RbHS in R3m, constrained to the CsHS lattice / HSE / computed minimum direct band gap 3.883 eV